Computed values

ordered Hf0.5Zr0.5O2 in P21, interstitial As, ordered alloy by HSE06 -> shortest As–O separation, defect charge +5 1.79 Å, shortest As–O separation, defect charge +3 1.72 Å, shortest As–O separation, defect charge +1 1.83 Å, shortest As–O separation, defect charge -1 1.85 Å
HfO2 in P42/nmc, As on Hf's site by DD-RSH-CAM (remark: this charge state isn't settled) -> shortest As–O separation, defect charge +1 1.70 Å, displacement of As from the lattice site in charge state +1 0.00 Å, shortest As–O separation, defect charge -1 1.79 Å, displacement of As from the lattice site in charge state -1 0.51 Å, shortest As–O separation, defect charge -3 1.88 Å, displacement of As from the lattice site in charge state -3 0.98 Å
GaInO4Zn in R3m, interstitial As by DD-RSH-CAM (remark: this charge state isn't settled) -> shortest As–O separation, defect charge +3 1.77 Å, shortest As–O separation, defect charge +1 1.80 Å